Simulation summary

| Crystal | Symmetry | Case | Method | Remark | Total spin moment per cell [μ_B] | Largest atomic spin magnetic moment [μ_B] |
|---|---|---|---|---|---|---|
| Ba1 Bi1 O3 | R3 | neutral vacant Ba site (site 2 of 2), 30 atoms per supercell | PBEsol | doubtful | 0.250 | 0.033 |
| triclinic CaGe2O5 | - | As-for-O substitution (site 1 of 5), 1/20 substitution | GAM | - | 1 | 0.326 |
| Bi1 Lu1 O4 | C2/c | N-for-O substitution (3-fold site), 1/16 substitution | BEEF-vdW | - | 1 | 0.581 |
| As1 N1 O1 Th2 | P3m1 | C-for-N substitution, 1/6 substitution | r2SCAN | - | 1.002 | 0.311 |